Computed values

1. unsupported 6-cation-layer ZrO₂ (100) slab cleaved from the centrosymmetric orthorhombic Pbcn phase, Miller indices refer to a 5.0 × 5.6 × 5.2 Å cell, 1 O per 29 Å² cell on each surface replaced by 2 F each: one-shot HSE06 on r2SCAN+rVV10 orbitals and geometries (remark: not checked against measurements) energy of the crystal that it was cut from relative to the bulk monoclinic (P21/c) phase 108.6 meV per cation
2. isolated HfO₂(101) slab of 6 cation layers cleaved from the bulk polar orthorhombic Pmn21 phase, hkl with respect to a = 3.4 Å, b = 5.1 Å, c = 3.8 Å, both surfaces with 1 adsorbed H₂O per 26 Å² supercell, surfaces named by the as-cut polarization direction: one-shot HSE06 on r2SCAN+rVV10 orbitals and geometries (remark: not checked against measurements) energy of the crystal that it was cut from relative to the bulk monoclinic (P21/c) phase 136.2 meV per cation
3. unsupported 5-cation-layer Hf₀.₅Zr₀.₅O₂ (111) slab cleaved from the centrosymmetric orthorhombic Pbcn phase, alternating Hf/Zr planes, NH replacing O at a coverage of 2 per 48 Å² per side, indexed to a 4.9 × 5.7 × 5.2 Å cell: one-shot HSE06 on r2SCAN+rVV10 orbitals and geometries (remark: not checked against measurements) energy of the crystal that it was cut from relative to the bulk monoclinic (P21/c) phase 82.2 meV per cation